Computed values

At the DFT-r2SCAN level, a Ga atom (bonded to 4 O; 2.99 Å from the defect) at interstitial H (charge +1; as a hydroxyl; nearest metals In at 2.6 Å, In at 2.7 Å, Ga at 3.0 Å, Ga at 3.0 Å and Zn at 3.4 Å) in non-crystalline InGaZnO4 (remark: not checked against measurements; a learned potential made the glass; without the cell's charged background, about 0.2 eV higher per unit of positive charge; with the core hole its sign may differ) shows an initial-state contribution to the Ga 1s binding energy shift from the average over Ga atoms in the defect-free film of -0.03 eV and an initial-state Ga 1s core-level shift (CLS) from the same atom's binding energy in the pristine structure of 0.28 eV.